crystal & system & theory & remark & result \\
\hline
amorphous HfO2 with 6.7 OH per nm² & O atom (bonded to H and O, and to Hf of the surface; donating an H bond to O) of intact adsorbed H2O2, coverage 0.84 per nm² & PBEsol ΔSCF on r²SCAN+rVV10 geometries & not checked against measurements; one small patch, and a learned potential made the glass; less sure, as electrons probably drifted into a level that the hole pulls down & O 1s binding energy shift relative to the O atom bonded to H and O in gas-phase H$_{2}$O$_{2}$ -2.74 eV \\
TiN(001)/m-HfO$_{2}$(010)/TiN(001) stack with 7.5 extra O atoms per nm² & O atom (bonded to 1 Ti at 1.96 Å and 2 Hf at 2.14 to 2.17 Å; 2.8 Å from the defect's centre; 1.9 Å into the monoclinic HfO2(010) from the electrode's outer plane) at an N vacancy (in the electrode's outer plane) in a stack & LAK ΔSCF on r²SCAN geometries & atoms' shifts narrowly missed their lab check; one small model of the interface; includes a wider rearrangement of the stack; atoms move off their sites & O 1s core-level shift relative to the same atom in the defect-free structure 0.71 eV \\
HfO2/SiO2 on Si(001) (model 2) & O atom (bonded to 1 Si at 1.60 Å and 1 Hf at 1.96 Å with an angle of 146°; 0.7 Å into the amorphous HfO2 from the SiO2/HfO2 interface nearest the channel's lower face) in a stack & HSE06 ΔSCF & atoms' shifts narrowly missed their lab check; one small model of the interface; includes this model's interface dipole & ΔE$_{B}$(O 1s) relative to the average inside the amorphous SiO$_{2}$ on the upper channel face -1.92 eV \\
InGaZnO$_{4}$ with an amorphous structure & O atom (neighbours Ga at 1.78 Å (which has 4 O), In at 2.07 Å (6 O), In at 2.36 Å (6 O); 2.98 Å from the defect) at an O vacancy holding two H (charge 0; as two H on metals; the missing O was bonded to 2 In and 1 Zn; nearest metals In at 2.0 Å, In at 2.4 Å, Zn at 3.2 Å, Ga at 3.3 Å and Ga at 3.6 Å) & HSE06 ΔSCF on r²SCAN geometries & not checked against measurements; a learned potential made the glass & XPS chemical shift ΔE$_{b}$ of the O 1s level relative to its mean in the defect-free film -0.44 eV \\